Calculated properties

[binary-encounter-Bethe (BEB) theory on Hartree-Fock orbitals with an ωB97M-V threshold] gaseous MoCp, name: (cyclopentadienyl)molybdenum (remark: not checked against measurements): total electron-impact ionization cross section at 8 eV = 0.839 Å², total electron-impact ionization cross section at 10 eV = 1.85 Å²